Simulation summary

Zr8In2C3N3 (P-3m1); HSE06; density of states within about 0.4 eV of the Fermi energy 0.211 states/eV per atom